First-principles data

Crystal & Case & Functional & Remark & Initial-state Ti 2p binding-energy shift caused by the defect (one atom 3.2 Å from the defect's centre) [eV] & Initial-state O 1s binding-energy shift caused by the defect (one atom 3.3 Å from the defect's centre) [eV] & Initial-state Ti 2p binding-energy shift caused by the defect (one atom 3.5 Å from the defect's centre) [eV] & Initial-state Ti 2p binding-energy shift caused by the defect (one atom 3.6 Å from the defect's centre) [eV] \\
\hline
a-HfO2 between two TiN(001) contacts & interstitial H (1.6 Å into the amorphous HfO2 from the electrode's outer plane; nearest its centre are H at 0.0 Å, Ti at 1.8 Å and Hf at 2.0 Å) in a stack & PBEsol on r²SCAN geometries & atoms' shifts narrowly missed their lab check; one small model of the interface; the stack has a lower, rebuilt form; includes a wider rearrangement of the stack; atoms move off their sites & 0.06 & 0.08 & 0.04 & 0.06 \\